Simulation summary

rev-vdW-DF2//r2SCAN+rVV10 gives the reaction O-H* + AlMe2(OiPr) → O-AlMe(OiPr)* + CH4 (first ligand exchange) on amorphous SiO2 with 4.1 OH per nm² (1.45 nm² cell) (remark: r2SCAN+rVV10 missed its lab check on barriers; one patch of a glass that a learned potential made; the reference surface relaxed to a lower form) an activation barrier relative to the adsorbed state of 0.62 eV, an apparent activation energy (TS relative to the separated reactants) of -1.00 eV and a reverse reaction barrier relative to the adsorbed product state of 1.17 eV.